Simulation summary

formula	symmetry	case	functional	remark	conduction band minimum below the vacuum level [eV]
Cd2Hg2STe3	R3m	(11-20) surface, 11.2 Å film	SCAN+rVV10	-	4.62
Sb2OS2	Cmc21	(110) surface, 14.8 Å film	HSE06	-	3.81
(110) K2MnH6 surface	No. 225	5.7 Å film	PBEsol	-	3.15
SbSeCl	-	sheet	PBEsol	doubtful	4.54
(100) La2OSe2 surface	No. 36	4.2 Å film	r2SCAN+rVV10	-	3.01
1T-hafnium diselenide	-	2D sheet, 1 layer	r²SCAN	-	4.91
(110) ordered LiBr0.5I0.5 surface	No. 122	10.7 Å film	HSE06	-	1.78
ZrPt2Se5Te	Cm	sheet, 1 layer	HSEsol	doubtful	4.36
(100) Ag2GeS2Te surface	No. 44	6.2 Å film	HISS	-	4.39
K2PdF3Br	Amm2	(010) surface, 14.8 Å film	r²SCAN	-	3.84
SbGaSe2Te	-	2D sheet	LDA	doubtful	5.09
(001) RbAuSeS2 surface	No. 15	13.7 Å film	PBEsol	-	3.35
(110) ordered Ga0.5Al0.5Sb surface	No. 29	10.6 Å film	HSE06	-	4.02
(010) Ca5As4P4 surface	No. 12	18.1 Å film	r2SCAN-L	-	2.33
(010) Cd4ZnS3Se2 surface	No. 8	6.2 Å film	vdW-DF-cx	-	3.89
RuTlF6	R-3m	(11-20) surface, 15.5 Å film	HISS	-	6.35